orthorhombic EuZrSe$_3$ (Pnma, no. 62), single aluminum impurity atom / r²SCAN (remark: it replaces Zr; with a chemical potential of -3.01 eV for the replaced atom) / enthalpy of solution from the pure element: -0.90 eV
rock-salt TiN (Fm-3m), dilute Ta solute on Ti's site / r²SCAN (remark: with a chemical potential of -2.86 eV for the replaced atom) / enthalpy of solution from the pure element: -1.21 eV
orthorhombic FePd$_2$Se$_2$ (Ibam, no. 72), single aluminum impurity atom / r²SCAN (remark: it replaces Se; with a chemical potential of -0.63 eV for the replaced atom) / enthalpy of solution from the pure element: -1.04 eV
rock-salt NbN, dilute C on the N site / r²SCAN (remark: with a chemical potential of -1.78 eV for the replaced atom) / enthalpy of solution from the pure element: -1.03 eV